Formula & Symmetry & Case & Method & Remark & Result \\
\hline
C14 MgCo$_2$ & P6$_3$/mmc, #194 & - & r²SCAN & - & formation enthalpy 0.0 eV per atom \\
LiAlNb$_2$Se$_4$Cl$_3$ (0001) & R3, #146 & - & r²SCAN+rVV10 & - & surface energy per unit area 0.1 J/m2 \\
SiCl$_2$ & Pnma, #62 & - & r²SCAN+rVV10 & - & B$_0$ 12 GPa \\
RhCu$_3$H & P3m1, #156 & - & LDA & - & formation enthalpy 0.0 eV per atom \\
Cd$_3$TeI$_4$ & I$\bar{4}$m2, #119 & - & r²SCAN+rVV10 & - & magnetic moment 0.0 μB/atom \\
Y$_3$Si$_2$ & P4/mbm, #127 & - & r²SCAN & - & B$_0$ 79 GPa \\
Zn$_{15}$Sn$_8$GeSi$_8$P$_{32}$ & P$\bar{4}$, #81 & - & r²SCANh & - & calculated VBM–CBM gap 0.3 eV \\
KCuZrTeSe$_2$ & P2$_1$/m, #11 & - & r²SCAN & - & magnetic moment 0.0 μB/atom \\
Ti$_2$B$_2$O$_7$ & C2/c, #15 & - & HSE06 & - & calculated VBM–CBM gap 3.8 eV \\
LuIr$_4$B$_4$ & P4$_2$/nmc, #137 & - & r²SCAN & - & volume 12 Å3/atom \\
Ta$_5$Se$_2$ & P4/mnc, #128 & - & r²SCAN+rVV10 & - & ρ$_{calc}$ 12.98 g/cc; ΔE vs. competing phases 13 meV atom⁻¹; cohesive energy per atom 7.18 eV per atom; DOS(E$_F$) 0.72 per eV per atom \\
OsBr3 & P63/mcm & (10-10) surface, slab: large & r²SCAN & - & DFT-r2SCAN adsorption energy of atomic hydrogen 0.70 eV; CO adsorption energy (r2SCAN) -0.05 eV; r2SCAN adsorption energy of H relative to that of CO 0.76 eV \\
K$_5$LiIn$_2$NHS$_5$ & P$\bar{1}$, #2 & - & r²SCAN+rVV10 & - & magnetic moment 0.0 μB/atom \\
HoPaO$_4$ & P4/mmm, #123 & - & r²SCAN & - & volume 13 Å3/atom \\
Cu6Au3Be2Zn4 & Immm & - & r²SCAN & - & ρ$_{calc}$ 10.83 g/cc; ΔE vs. competing phases 38 meV atom⁻¹; cohesive energy per atom 3.24 eV per atom; DOS(E$_F$) 0.22 per eV per atom \\
Hf$_9$Ta$_7$N$_{24}$ (11$\bar{1}$) & P2, #3 & - & r²SCAN & - & surface energy per unit area 1.4 J/m2 \\
Y2AlSi2 & Immm & elements: metals & r²SCAN & - & lowest formation energy of an A$_B$ + B$_A$ antisite defect pair 1.19 eV \\
NaTi$_5$O$_4$ & P6$_3$mc, #186 & - & r²SCAN+rVV10 & - & B$_0$ 177 GPa \\
Sr4Nb5O15 & C2/m & - & r²SCAN & - & volume 13 Å3/atom \\
CsGdO$_2$ & P6$_3$/mmc, #194 & - & r²SCAN+rVV10 & - & volume 19 Å3/atom \\
Nd2CuGa3 & Imm2 & - & r²SCAN & 4f moments left out & magnetic moment 0.0 μB/atom \\
PtCuBe2 & P21 & - & r²SCAN & - & ρ$_{calc}$ 10.53 g/cc; ΔE vs. competing phases 86 meV atom⁻¹; cohesive energy per atom 4.69 eV per atom; DOS(E$_F$) 0.32 per eV per atom \\
BaHg$_3$ZnTe$_5$ & P2$_1$3, #198 & - & r²SCAN & - & ρ$_{calc}$ 6.81 g/cc; ΔE vs. competing phases 42 meV atom⁻¹; cohesive energy per atom 2.24 eV per atom \\
MgBe$_4$Se$_2$S$_3$ & Imm2, #44 & - & r²SCAN+rVV10 & - & volume 17 Å3/atom \\
V$_{17}$S$_{32}$ & P$\bar{1}$, #2 & - & r²SCAN & - & maximum local moment m$_{max}$ 1.71 μ_B; saturation magnetisation μ_0M_s 0.27 T; energy of the lowest non-ferromagnetic order relative to the ferromagnetic state 7 meV per magnetic atom \\
Na$_{11}$LiNb$_4$O$_{15}$(O$_2$) & Cm, #8 & - & HSE06 & - & calculated E$_g$^dir 5.03 eV; ρ$_{calc}$ 3.72 g/cc \\
K$_2$DyReO$_6$ & Fm$\bar{3}$m, #225 & - & PBE0 & - & volume 14 Å3/atom \\
B$_3$AsP$_2$ (11$\bar{2}$0) & P3m1, #156 & - & r²SCAN+rVV10 & - & surface energy per unit area 1.7 J/m2 \\
MgZnBe$_2$Se$_4$ & Pc, #7 & - & HSE06 & - & calculated VBM–CBM gap 3.7 eV \\
ScRh$_5$In$_4$ & C2/m, #12 & - & r²SCAN & - & calculated VBM–CBM gap 0.0 eV \\
NaNi$_2$AlO$_6$ (001) & P1, #1 & without spin polarization & r²SCAN+U+rVV10 & - & surface energy per unit area 0.3 J/m2 \\
La3Y2Al3O12 & Ia-3d & - & r²SCAN & - & ρ$_{calc}$ 5.27 g/cc; ΔE vs. competing phases 47 meV atom⁻¹; cohesive energy per atom 6.88 eV per atom \\